First-principles data

SiC (P3m1) was studied in TPSS (remark: doubtful: it includes the strain energy of another functional's geometry), where its energy difference ΔE with respect to the zincblende phase equals 0.40 meV/atom.